Computed values

compound, theory, remark, result
Ga_1 on clean InP(110), transition-state theory on HSE06//r2SCAN+rVV10 with r2SCAN+rVV10's prefactor, "the same calculation in r2SCAN+rVV10 missed its lab check on barriers; only a scale, as the barrier is under 3 kT", per-path rate constant for hopping in the lowest-barrier direction at 250 °C 1.3e+11 s⁻¹; per-path rate constant for hopping in the lowest-barrier direction at 400 °C 2.3e+11 s⁻¹
adsorbed Pt monomer on Ru(0001) stretched biaxially by 1.5%, transition-state theory on RPBE with r2SCAN+rVV10's prefactor, not checked against measurements, per-path rate constant for hopping in the lowest-barrier direction at 25 °C 2.1e+07 s⁻¹; per-path rate constant for hopping in the lowest-barrier direction at 100 °C 2.1e+08 s⁻¹; per-path rate constant for hopping in the lowest-barrier direction at 250 °C 3e+09 s⁻¹; per-path rate constant for hopping in the lowest-barrier direction at 400 °C 1.3e+10 s⁻¹
zinc adatom on osmium (0001), transition-state theory on r2SCAN+rVV10, "this method missed its lab check on barriers; only a scale, as the barrier is under 3 kT", per-path rate constant for hopping in the lowest-barrier direction at 400 °C 2e+11 s⁻¹
sodium adatom on aluminum (111), transition-state theory on PBEsol with r2SCAN+rVV10's prefactor, "the same calculation in r2SCAN+rVV10 missed its lab check on barriers; only a scale, as the barrier is under 3 kT", per-path rate constant for hopping in the lowest-barrier direction at 25 °C 7.2e+11 s⁻¹; per-path rate constant for hopping in the lowest-barrier direction at 100 °C 7.8e+11 s⁻¹; per-path rate constant for hopping in the lowest-barrier direction at 250 °C 8.5e+11 s⁻¹; per-path rate constant for hopping in the lowest-barrier direction at 400 °C 9e+11 s⁻¹
single Pt adatom on a pseudomorphic two-layer Ag film on Pt(111), transition-state theory on RPBE with PBEsol's prefactor, not checked against measurements; the added element's arrangement is assumed, per-path rate constant for hopping in the lowest-barrier direction at 25 °C 4e+10 s⁻¹; per-path rate constant for hopping in the lowest-barrier direction at 100 °C 8.5e+10 s⁻¹
isolated Mn adatom on Au(111) under 1.5% biaxial compressive strain, transition-state theory on r2SCAN+rVV10, "not checked against measurements; only a scale, as the barrier is under 3 kT", per-path rate constant for hopping in the lowest-barrier direction at 25 °C 1.4e+11 s⁻¹; per-path rate constant for hopping in the lowest-barrier direction at 100 °C 2.5e+11 s⁻¹; per-path rate constant for hopping in the lowest-barrier direction at 250 °C 4.7e+11 s⁻¹; per-path rate constant for hopping in the lowest-barrier direction at 400 °C 6.7e+11 s⁻¹
a single Co adatom on Mo(110) with Cu in a quarter of its top layer, transition-state theory on r2SCAN+rVV10, "not checked against measurements; functionals disagree on its spin; the added element's arrangement is assumed; the prefactor is assumed, and may be tenfold off", per-path rate constant for hopping in the lowest-barrier direction at 25 °C 2600 s⁻¹; per-path rate constant for hopping in the lowest-barrier direction at 100 °C 250000 s⁻¹; per-path rate constant for hopping in the lowest-barrier direction at 250 °C 4.9e+07 s⁻¹; per-path rate constant for hopping in the lowest-barrier direction at 400 °C 9.8e+08 s⁻¹
tin adatom on rhodium (111), transition-state theory on r2SCAN+rVV10 with PBEsol's prefactor, this method missed its lab check on barriers; the slab's magnetism may be an artefact, per-path rate constant for hopping in the lowest-barrier direction at 25 °C 8e+09 s⁻¹; per-path rate constant for hopping in the lowest-barrier direction at 100 °C 2.3e+10 s⁻¹
adsorbed Mn monomer on Ag(111) stretched biaxially by 1.5%, transition-state theory on RPBE with r2SCAN+rVV10's prefactor, "not checked against measurements; only a scale, as the barrier is under 3 kT", per-path rate constant for hopping in the lowest-barrier direction at 25 °C 3.3e+11 s⁻¹; per-path rate constant for hopping in the lowest-barrier direction at 100 °C 4.5e+11 s⁻¹; per-path rate constant for hopping in the lowest-barrier direction at 250 °C 6.5e+11 s⁻¹; per-path rate constant for hopping in the lowest-barrier direction at 400 °C 8e+11 s⁻¹
one lead atom adsorbed on the bare (001) face of β-phase Mo2N, transition-state theory on RPBE with rev-vdW-DF2's prefactor, the same calculation in r2SCAN+rVV10 missed its lab check on barriers, per-path rate constant for hopping in the lowest-barrier direction at 25 °C 0.97 s⁻¹; per-path rate constant for hopping in the lowest-barrier direction at 100 °C 300 s⁻¹; per-path rate constant for hopping in the lowest-barrier direction at 250 °C 200000 s⁻¹; per-path rate constant for hopping in the lowest-barrier direction at 400 °C 7.4e+06 s⁻¹
single Al adatom on bare rutile TiO2(110), transition-state theory on rev-vdW-DF2 with r2SCAN+rVV10's prefactor, "the same calculation in r2SCAN+rVV10 missed its lab check on barriers; the adatom is metastable, as it's lower once it enters or rearranges the surface; depends on the slab's thickness", per-path rate constant for hopping in the lowest-barrier direction at 25 °C 5.3e+06 s⁻¹; per-path rate constant for hopping in the lowest-barrier direction at 100 °C 1.5e+08 s⁻¹; per-path rate constant for hopping in the lowest-barrier direction at 250 °C 7e+09 s⁻¹; per-path rate constant for hopping in the lowest-barrier direction at 400 °C 6e+10 s⁻¹
a single Au adatom on Zn(0001), transition-state theory on PBEsol with r2SCAN+rVV10's prefactor, "the same calculation in r2SCAN+rVV10 missed its lab check on barriers; only a scale, as the barrier is under 3 kT", per-path rate constant for hopping in the lowest-barrier direction at 250 °C 1.3e+11 s⁻¹; per-path rate constant for hopping in the lowest-barrier direction at 400 °C 2.1e+11 s⁻¹
a single Ta adatom on monolayer WS2, transition-state theory on HSE06//r2SCAN+rVV10 with r2SCAN+rVV10's prefactor, "the same calculation in r2SCAN+rVV10 missed its lab check on barriers; the adatom is metastable, as it's lower once it enters or rearranges the surface", per-path rate constant for hopping in the lowest-barrier direction at 25 °C 48 s⁻¹; per-path rate constant for hopping in the lowest-barrier direction at 100 °C 8200 s⁻¹; per-path rate constant for hopping in the lowest-barrier direction at 250 °C 2.8e+06 s⁻¹; per-path rate constant for hopping in the lowest-barrier direction at 400 °C 7.3e+07 s⁻¹
isolated Ti adatom on θ-TaN (0001) whose next N sites are all taken by NH, transition-state theory on RPBE with rev-vdW-DF2's prefactor, the same calculation in r2SCAN+rVV10 missed its lab check on barriers; it has partly or wholly broken a bond of the surface; an idealized termination, per-path rate constant for hopping in the lowest-barrier direction at 25 °C 2.2e-14 s⁻¹; per-path rate constant for hopping in the lowest-barrier direction at 100 °C 4.9e-09 s⁻¹; per-path rate constant for hopping in the lowest-barrier direction at 250 °C 0.0062 s⁻¹; per-path rate constant for hopping in the lowest-barrier direction at 400 °C 15 s⁻¹
a single P adatom on monolayer 1T-HfS2, transition-state theory on PBEsol, "the same calculation in r2SCAN+rVV10 missed its lab check on barriers; the prefactor is assumed, and may be tenfold off; only a scale, as the barrier is under 3 kT", per-path rate constant for hopping in the lowest-barrier direction at 400 °C 8.7e+11 s⁻¹
single lead adatom on the silicon (100)-(2×1) surface with one hydrogen atom bonded to every dimer atom, transition-state theory on r2SCAN+rVV10, "this method missed its lab check on barriers; assumes that the spin changes freely along the path; the prefactor is assumed, and may be tenfold off", per-path rate constant for hopping in the lowest-barrier direction at 25 °C 9.9e-13 s⁻¹; per-path rate constant for hopping in the lowest-barrier direction at 100 °C 1.2e-07 s⁻¹; per-path rate constant for hopping in the lowest-barrier direction at 250 °C 0.080 s⁻¹; per-path rate constant for hopping in the lowest-barrier direction at 400 °C 150 s⁻¹
isolated Au adatom on Ta(110) under 1.5% biaxial compressive strain, transition-state theory on PBEsol with r2SCAN+rVV10's prefactor, not checked against measurements, per-path rate constant for hopping in the lowest-barrier direction at 25 °C 96000 s⁻¹; per-path rate constant for hopping in the lowest-barrier direction at 100 °C 2.4e+06 s⁻¹; per-path rate constant for hopping in the lowest-barrier direction at 250 °C 9.3e+07 s⁻¹; per-path rate constant for hopping in the lowest-barrier direction at 400 °C 7.1e+08 s⁻¹
Bi_1 on clean MgO(100), transition-state theory on r2SCAN+rVV10, "this method missed its lab check on barriers; assumes that the spin changes freely along the path; the prefactor is assumed, and may be tenfold off", per-path rate constant for hopping in the lowest-barrier direction at 25 °C 2.9e+11 s⁻¹
a single Sb adatom on monolayer 1T-PtS2, transition-state theory on r2SCAN+rVV10, "this method missed its lab check on barriers; a lower route may have been missed; assumes that the spin changes freely along the path; functionals disagree on its spin; the prefactor is assumed, and may be tenfold off; only a scale, as the barrier is under 3 kT", per-path rate constant for hopping in the lowest-barrier direction at 250 °C 6e+11 s⁻¹; per-path rate constant for hopping in the lowest-barrier direction at 400 °C 1.5e+12 s⁻¹
adsorbed Al monomer on Cu(111) stretched biaxially by 3%, transition-state theory on r2SCAN+rVV10, "not checked against measurements; only a scale, as the barrier is under 3 kT", per-path rate constant for hopping in the lowest-barrier direction at 25 °C 5.3e+11 s⁻¹; per-path rate constant for hopping in the lowest-barrier direction at 100 °C 7.3e+11 s⁻¹; per-path rate constant for hopping in the lowest-barrier direction at 250 °C 1e+12 s⁻¹; per-path rate constant for hopping in the lowest-barrier direction at 400 °C 1.3e+12 s⁻¹
single P adatom on one-layer MoTe2, transition-state theory on HSE06//r2SCAN+rVV10 with r2SCAN+rVV10's prefactor, the same calculation in r2SCAN+rVV10 missed its lab check on barriers, per-path rate constant for hopping in the lowest-barrier direction at 25 °C 2.7e+07 s⁻¹; per-path rate constant for hopping in the lowest-barrier direction at 100 °C 2.1e+08 s⁻¹; per-path rate constant for hopping in the lowest-barrier direction at 250 °C 2.3e+09 s⁻¹; per-path rate constant for hopping in the lowest-barrier direction at 400 °C 8.6e+09 s⁻¹
chromium adatom on hafnium (0001), transition-state theory on r2SCAN+rVV10 with PBEsol's prefactor, "this method missed its lab check on barriers; the slab's magnetism may be an artefact; only a scale, as the barrier is under 3 kT", per-path rate constant for hopping in the lowest-barrier direction at 25 °C 2.4e+11 s⁻¹; per-path rate constant for hopping in the lowest-barrier direction at 100 °C 3.6e+11 s⁻¹; per-path rate constant for hopping in the lowest-barrier direction at 250 °C 5.8e+11 s⁻¹; per-path rate constant for hopping in the lowest-barrier direction at 400 °C 7.5e+11 s⁻¹
a single Hf adatom on monolayer h-BN, transition-state theory on rev-vdW-DF2 with r2SCAN+rVV10's prefactor, "the same calculation in r2SCAN+rVV10 missed its lab check on barriers; only a scale, as the barrier is under 3 kT", per-path rate constant for hopping in the lowest-barrier direction at 250 °C 2e+11 s⁻¹; per-path rate constant for hopping in the lowest-barrier direction at 400 °C 3.5e+11 s⁻¹
one vanadium atom adsorbed on a 1T-phase SnS2 monolayer, transition-state theory on r2SCAN+rVV10, "this method missed its lab check on barriers; may depend on the cell and k-mesh; assumes that the spin changes freely along the path; the prefactor is assumed, and may be tenfold off", per-path rate constant for hopping in the lowest-barrier direction at 25 °C 2.4e-11 s⁻¹; per-path rate constant for hopping in the lowest-barrier direction at 100 °C 1.5e-06 s⁻¹; per-path rate constant for hopping in the lowest-barrier direction at 250 °C 0.50 s⁻¹; per-path rate constant for hopping in the lowest-barrier direction at 400 °C 600 s⁻¹
single S adatom on one-layer WSe2, transition-state theory on rev-vdW-DF2 with r2SCAN+rVV10's prefactor, the same calculation in r2SCAN+rVV10 missed its lab check on barriers; the search for paths was incomplete; a saddle lies slightly off the traced path; assumes that the spin changes freely along the path, per-path rate constant for hopping in the lowest-barrier direction at 25 °C 6.2e-07 s⁻¹; per-path rate constant for hopping in the lowest-barrier direction at 100 °C 0.0048 s⁻¹; per-path rate constant for hopping in the lowest-barrier direction at 250 °C 130 s⁻¹; per-path rate constant for hopping in the lowest-barrier direction at 400 °C 39000 s⁻¹
a single Nb adatom on Ir(100), transition-state theory on RPBE with r2SCAN+rVV10's prefactor, the same calculation in r2SCAN+rVV10 missed its lab check on barriers, per-path rate constant for hopping in the lowest-barrier direction at 25 °C 2.3e-08 s⁻¹; per-path rate constant for hopping in the lowest-barrier direction at 100 °C 0.00025 s⁻¹; per-path rate constant for hopping in the lowest-barrier direction at 250 °C 9.9 s⁻¹; per-path rate constant for hopping in the lowest-barrier direction at 400 °C 3500 s⁻¹
single F adatom on one-layer MoSe2, transition-state theory on r2SCAN+rVV10, this method missed its lab check on barriers; the program warned about an electronic state, per-path rate constant for hopping in the lowest-barrier direction at 25 °C 6.3e+06 s⁻¹; per-path rate constant for hopping in the lowest-barrier direction at 100 °C 1e+08 s⁻¹; per-path rate constant for hopping in the lowest-barrier direction at 250 °C 2.6e+09 s⁻¹; per-path rate constant for hopping in the lowest-barrier direction at 400 °C 1.6e+10 s⁻¹
isolated Pd adatom on O-terminated TiN(111) (a full O monolayer in place of the next N layer), transition-state theory on rev-vdW-DF2 with r2SCAN+rVV10's prefactor, the same calculation in r2SCAN+rVV10 missed its lab check on barriers; an idealized termination, per-path rate constant for hopping in the lowest-barrier direction at 25 °C 4.3e+09 s⁻¹; per-path rate constant for hopping in the lowest-barrier direction at 100 °C 1.2e+10 s⁻¹; per-path rate constant for hopping in the lowest-barrier direction at 250 °C 4.2e+10 s⁻¹
single Ga adatom on one-layer MoS2, transition-state theory on PBEsol with r2SCAN+rVV10's prefactor, "the same calculation in r2SCAN+rVV10 missed its lab check on barriers; only a scale, as the barrier is under 3 kT", per-path rate constant for hopping in the lowest-barrier direction at 400 °C 3.7e+11 s⁻¹
isolated Ir adatom on graphene under 1.5% biaxial tensile strain, transition-state theory on r2SCAN+rVV10, "this method missed its lab check on barriers; only a scale, as the barrier is under 3 kT", per-path rate constant for hopping in the lowest-barrier direction at 25 °C 7.2e+10 s⁻¹; per-path rate constant for hopping in the lowest-barrier direction at 100 °C 1.3e+11 s⁻¹; per-path rate constant for hopping in the lowest-barrier direction at 250 °C 2.4e+11 s⁻¹; per-path rate constant for hopping in the lowest-barrier direction at 400 °C 3.4e+11 s⁻¹
rhenium adatom on titanium (0001), transition-state theory on r2SCAN+rVV10 with PBEsol's prefactor, this method missed its lab check on barriers, per-path rate constant for hopping in the lowest-barrier direction at 25 °C 5.7e+08 s⁻¹; per-path rate constant for hopping in the lowest-barrier direction at 100 °C 2.9e+09 s⁻¹; per-path rate constant for hopping in the lowest-barrier direction at 250 °C 1.8e+10 s⁻¹; per-path rate constant for hopping in the lowest-barrier direction at 400 °C 5.1e+10 s⁻¹
Ag_1 on clean TiC(100), transition-state theory on rev-vdW-DF2 with r2SCAN+rVV10's prefactor, the same calculation in r2SCAN+rVV10 missed its lab check on barriers, per-path rate constant for hopping in the lowest-barrier direction at 25 °C 1.3e+08 s⁻¹; per-path rate constant for hopping in the lowest-barrier direction at 100 °C 6.6e+08 s⁻¹; per-path rate constant for hopping in the lowest-barrier direction at 250 °C 4.3e+09 s⁻¹; per-path rate constant for hopping in the lowest-barrier direction at 400 °C 1.2e+10 s⁻¹